With r2SCAN+rVV10//rev-vdW-DF2, we obtain for an adlayer of IrCp on Ir(100) (surface cell area 1.19 nm²) (remark: not checked against measurements) a mean formation energy per adsorbate (0.8 per nm², against Ir(s), CH4(g) and H2(g)) of 4.31 eV, a mean formation energy per adsorbate (1.7 per nm², against Ir(s), CH4(g) and H2(g)) of 4.39 eV, a mean formation energy per adsorbate (2.5 per nm², against Ir(s), CH4(g) and H2(g)) of 4.54 eV, a mean formation energy per adsorbate (3.4 per nm², against Ir(s), CH4(g) and H2(g)) of 4.60 eV and a mean formation energy per adsorbate (4.2 per nm², against Ir(s), CH4(g) and H2(g)) of 5.26 eV.
With r²SCAN, we obtain for substitutional technetium on the aluminum site (Tc_Al) in alpha-Al2O3 in R-3c, rhombohedral (minimum-energy configuration at every charge state) (remark: the supercell may bias an open shell's anisotropy; not checked against measurements) a lowest principal value of the elastic dipole (positive if it expands the crystal) (charge +1, Fermi level at the valence band top) of 9.1 eV, a middle principal value of the elastic dipole (positive if it expands the crystal) (charge +1, Fermi level at the valence band top) of 9.1 eV and a highest principal value of the elastic dipole (positive if it expands the crystal) (charge +1, Fermi level at the valence band top) of 16.4 eV.
With rev-vdW-DF2, we obtain for the band of the antisymmetric deformation of CH3 bonded to O (2 modes per cell) at the reacting site after the step O-H* + SiMe3(OMe) → O-SiMe2(OMe)* + CH4 on amorphous SiO2 with 4.1 OH per nm² (1.5 nm² cell) (remark: such values missed their lab check in r2SCAN+rVV10; one small patch, and a learned potential made the glass; the product may have lower forms) a harmonic wavenumber (intensity-weighted mean) of 1444 cm-1.
With PBEsol ΔSCF on r2SCAN+rVV10 geometries, we obtain for a surface Cu atom (bonded to 2 O; 0.9 Å below the adsorbate-free surface's top heavy atom; one of 2 alike) beside reacted trisilylamine (split into H8NSi3 (on Cu and O) and H (on Cu)) on clean (111) surface of Cu2O (coverage 0.81 × 10¹⁴ cm⁻²) (remark: its lab check passed, but had no case like this; another termination may be more stable; the surface is metastable, as it has a lower form; other products may be lower; less sure for a transition metal in a compound) a core-level Cu 2p3/2 binding-energy shift (relative to the substrate's own line) of 0.22 eV.
Calculations on the splitting of surface-bound SiH3N(CH3)2 into adsorbed SiH2N(CH3)2 and one hydrogen adatom on the silicon-terminated (10-12) face of TaSi2 precovered with 15.7 fluorine atoms per square nanometer (surface cell area 1.53 nm²) with harmonic transition-state theory on RPBE//rev-vdW-DF2 (remark: the surface itself rearranges; the layer rearranges into a lower form than its reference; it may split as it lands; the layer has a lower arrangement that the search missed; the barrier may be too high, as the path starts above the reactants' lowest state; counts from the reactant's rearranged layer; the top may be too high, as its layer is in a higher form than the reactant's; the search may have missed a lower arrangement of the layer; may include a further rebuilding of the surface; may be too fast, as any rise to the separated fragments isn't counted) yield a log10 of the forward rate constant in s⁻¹ (200 °C) of -4.4, a log10 of the forward rate constant in s⁻¹ (300 °C) of -1.4 and a log10 of the forward rate constant in s⁻¹ (400 °C) of 0.7.
With PBEsol on r2SCAN+rVV10 geometries, we obtain for a shorted capacitor of polar (Pca21) HfO2 (001) between Ti-ended TiN(111) electrodes (8 cation planes thick, rock-salt TiN strained to fit the film, abrupt single-domain model, polarization counted from cubic fluorite, with 1/2 F added for each outermost cation at its top interface, polarized away from the top interface) (remark: the same calculation in HSE06 missed its lab check) an electron barrier (interface that the polarization points away from) of 1.12 eV, an electron barrier (interface that the polarization points toward) of 1.10 eV, a hole barrier (interface that the polarization points away from) of 3.26 eV and a hole barrier (interface that the polarization points toward) of 3.29 eV.
Calculations on a surface N atom (bonded to 4 Ta, and to B of the adsorbate; 0.3 Å above the adsorbate-free surface's top heavy atom) beside intact adsorbed BF3 on clean c-TaN(100) with a distorted structure (coverage 0.65 × 10¹⁴ cm⁻²) with PBEsol ΔSCF on r2SCAN+rVV10 geometries (remark: its lab check passed, but had no case like this; the thin slab distorts; the surface is metastable, as it has a lower form; the slab is probably too thin, so it may be 0.4 eV off) yield a core-level N 1s binding energy (from the Fermi level, calibrated to one measured line) of 398.02 eV and a core-level N 1s binding-energy shift (relative to the substrate's own line) of -0.61 eV.
Calculations on the aluminum–tungsten complex (Al_Zr–W_Hf) in ordered Hf0.5Zr0.5O2 in Pc, monoclinic (polar orthorhombic phase, Hf and Zr in alternate (001) planes, charge -2, spin 3/2, about C1 symmetry, nucleus: Hf with 7 O at 2.05 to 2.23 Å, 3.44 Å from the atom with the most spin) with r2SCAN on HSE06 geometries (remark: hardly checked against measurements for such a metal; the isotropic part lacks core polarization) yield an isotropic ¹⁷⁷Hf hyperfine coupling a of 5.45 MHz and an axial ¹⁷⁷Hf hyperfine coupling b (A∥ = a + 2b) of 0.21 MHz.
With r²SCAN, we obtain for an Nb atom dissolved interstitially in amorphous Ti42Si8N50 (relaxation started from the biggest holes in the network, averaged over sites) (remark: this method missed its lab check; a learned potential made the glass; some hops end in hardly any well; single hops understate the barrier to diffusion) a barrier of the easiest single hop of 1.41 eV and a solution energy at the easiest hop's saddle (against bulk Nb) of 1.13 eV.
With HSE06 ΔSCF, we obtain for an N atom (bonded to 3 Si at 1.69 to 1.79 Å; 4.5 Å from the defect's centre; 0.7 Å into the amorphous Si2N2O from the interface) at an N vacancy (charge -1; 3.2 Å into the amorphous Si2N2O from the interface) in a stack of Si(001)–Si2N2O interface (remark: atoms' shifts narrowly missed their lab check; one small model of the interface) a core-level N 1s binding-energy shift (relative to the same atom without the defect) of -0.33 eV.
Calculations on the etch step NF3(g) → F (on 1 Ga) + NF2 (on 1 P) (NF3 breaking its N-F bond) on clean (110) surface of GaP (1.25 nm² surface cell) with transition-state theory on HSE06-D3(BJ)//r2SCAN+rVV10 (remark: not checked against measurements) yield a log10 of the rate of crossing the barrier in s⁻¹ (from the gas at 1 Torr, per free site, 25 °C) of -1.2, a log10 of the rate of crossing the barrier in s⁻¹ (from the gas at 1 Torr, per free site, 250 °C) of 0.4, a log10 of the rate of crossing the barrier in s⁻¹ (from the gas at 1 Torr, per free site, 600 °C) of 1.4, a log10 of the rate constant of crossing the barrier in s⁻¹ (from the adsorbed state, 25 °C) of 6.7 and a log10 of the rate constant of crossing the barrier in s⁻¹ (from the adsorbed state, 250 °C) of 9.2.
With HISS + one-dimensional multiphonon theory with HSE06 coupling, we obtain for substitutional boron on the beryllium site (B_Be) in wurtzite BeO in P6_3mc, hexagonal (total spin moment of 1 μB in the -2 charge state and 0 μB in the -3 charge state, with a metastable structure in the -3 charge state) (remark: it has rearranged away from the named sites; one charge is never the lowest (negative U); the repulsion is overstated; depends on where the coupling is taken; such values missed their lab check badly, and real capture can be far faster) a direct multiphonon capture cross-section at 300 K (electron capture at charge -2) of 1.3e-20 cm².